Within r²SCAN ΔSCF on r²SCAN+rVV10 geometries, a surface Ru atom (bonded to O and 9 Ru, and to Br of the adsorbate; 1.1 Å below the adsorbate-free surface's top heavy atom; one of 3 alike) beside reacted SiBr4 (split into Br2Si (on O and Ru) and 2 × Br (on Ru)) on Ru(0001), with a quarter layer of O in hcp hollows (2×2) (coverage 0.99 per nm²) (remark: its lab check passed, but had no case like this; other products may be lower) is found to have a Ru 3d5/2 binding energy (referenced to the Fermi level, calibrated to one measured line) of 280.09 eV, a Ru 3d5/2 binding energy shift relative to the substrate peak of 0.10 eV, a Ru 3d5/2 core-level shift excluding final-state screening, relative to the same line of the substrate of 0.18 eV and a final-state (screening) contribution to the Ru 3d5/2 binding energy shift from the substrate line of -0.08 eV.